First-principles data

compound; space group; case; functional; remark; result
Sr2Cu2HgO2Se2; I4/mmm; -; MACE-MPA-0 (machine-learned potential); -; lowest optical phonon at the zone centre (negative if imaginary) -38.75 cm⁻¹
TiCuNi3Al; Amm2; -; r2SCAN; -; density of states within about 0.2 eV of the Fermi level 0.696 states/eV per atom
C10H6Te2; P-1; -; rVV10; -; computed smallest direct gap 1.937 eV
NbPd7; Fm-3m; at 3 GPa; PBEsol; -; bulk modulus 232 GPa
PdInSb4; P4/mmm; -; HSE06; -; density of states within about 0.2 eV of the Fermi level 0.384 states/eV per atom
B2Al5As4Sb3; R3m; -; PET-OMat-S (machine-learned potential); -; lowest optical phonon at the zone centre (negative if imaginary) 35.96 cm⁻¹
W2Au10Zn3Pd; Amm2; -1% biaxial strain in the (001) plane; PBEsol; -; "density of states within about 0.4 eV of the Fermi level 0.491 states/eV per atom; energy relative to the unstrained cell 1.714 meV/atom; mean in-plane stress, positive in tension -1.663 GPa"
Sc2PSe; Pmmn; +0.75% biaxial strain in the (001) plane; optPBE-vdW; -; "density of states within about 0.2 eV of the Fermi level 0.379 states/eV per atom; energy relative to the unstrained cell 1.211 meV/atom; mean in-plane stress, positive in tension 1.343 GPa"
MgZnMo2As4; P-3m1; -; TASK; -; density of states within about 0.2 eV of the Fermi level 0.161 states/eV per atom
Li6PO5I; F-43m; +2% biaxial strain in the (001) plane; MACE-MPA-0 (machine-learned potential); -; volume 12.4 Å³/atom
MnFe2Pt; I-4m2; on the lattice of MoFe2Pt; LDA; doubtful; "density of states within about 0.2 eV of the Fermi level 1.185 states/eV per atom; mean Fermi velocity 2.353 10⁵ m/s; spin polarisation near the Fermi level -46.49 %; largest spin moment on one atom 2.624 μB; magnetocrystalline anisotropy (positive for an easy axis) -0.536 meV/atom; magnetocrystalline anisotropy per volume (positive for an easy axis) -6.889 MJ/m³"
Y2CI2; P-3m1; -; HSE06+D3(BJ); -; formation energy -1.43 eV/atom
MnFe; Pmma; -; PBEsol+SOC; -; density of states within about 0.2 eV of the Fermi level 1.181 states/eV per atom
LiAgAl2Sn2Se8; Imm2; +1.5% uniaxial strain along [001], other dimensions held; HSE06; -; "onset of strong absorption (10 per μm) 2.765 eV; reflectance at 589 nm 24.13 %; refractive index at 589 nm 2.872; extinction coefficient at 589 nm 0.387; refractive index at 193 nm 2.217; extinction coefficient at 193 nm 2.357"
Ta2Cr3C2N3; P3m1; -1.5% biaxial strain in the (0001) plane; PBEsol+DMFT; -; computed band gap 0.00 eV
thortveitite-type Sc2Ge2O7; C2/m; -; HSEsol; -; computed smallest direct gap 6.195 eV